GaNbO4 (gallium niobate) (#13) by hybrid DFT (HSE06) -> calculated band gap 4.8 eV
Bi4Te (#156) by r2SCAN+rVV10 -> net moment 0.0 μB/atom
Bi4GaIn3 (#215) by r2SCAN+rVV10 -> volume 32 Å³/atom
SrTi2O5 (Cmcm) by DFT (r2SCAN) (remark: without LO-TO splitting) -> top optical phonon 728 cm-1
Ba6Gd2Te3O18 (P-3) by DFT (r2SCAN) -> bulk modulus 98 GPa
BeS2Zn (#122), carriers: both by a thermal average over PBEsol's bands (fitted to HSE06's) -> electrons' conductivity mass on HSE06's bands 0.396 mₑ
BaCu2GeTe4 (#152) by r2SCAN+rVV10 -> density 5.82 g/cm³, energy above competing phases 36 meV/atom, cohesive energy 3.65 eV/atom
KBa5Bi6O18 (P3) by DFT (r2SCAN) -> least plasma energy over polarisations 1.50 eV, ratio of the second-greatest to the greatest of the three principal plasma energies 0.87, share of sunlight that a flat surface absorbs 70 %, transmittance of daylight through a film 200 nm thick 16 %, plasmonic quality −ε1/ε2 at 555 nm 0.00, reflectance at 555 nm 8 %